WTiNb2C4 (Pmm2), at the lattice parameters of WTiMo2C4 by SCAN+rVV10 => computed band gap Eg 0.00 eV
Fe2Ni2Ga (R-3m), at the lattice parameters of Fe2Ni2Al by DFT (PBEsol) => lowest Γ-point phonon frequency excluding acoustic modes (imaginary reported as negative) 174.6 cm⁻¹
Ba2Sb2O5 (P21/c) by r2SCAN+D3(BJ) (remark: doubtful: it includes the strain energy of another functional's geometry) => enthalpy of formation -2.27 eV per atom
MgPd2Ga (P63/mmc) by DFT (PBEsol) (remark: without LO-TO splitting) => top zone-centre optical mode 265 cm⁻¹
Ba2IrZnO6 (Fm-3m), at 12 GPa by DFT-LDA (remark: not the ground state) => total magnetic moment per atom 0.11 Bohr magnetons per atom
IrSn (Cmcm) by DFT (PBEsol) => theoretical density 13.45 g/cm3, average nearest-neighbor distance 2.691 angstrom, lattice parameter a 3.993 angstrom, b lattice parameter 6.878 angstrom, length of lattice vector c 5.592 angstrom, Sn-site bond length averaged over the 8 nearest neighbours 2.920 angstrom
Li2HfWO6 (R-3) by hybrid DFT (HSE06) => enthalpy of formation -2.62 eV per atom
rock-salt CaTe (Fm-3m), -1.2% biaxial strain in the (001) plane by PBEsol+D3(BJ) => E(ε) − E(0) 3.674 meV atom⁻¹, mean in-plane stress σ∥ (positive = tensile) -1.554 GPa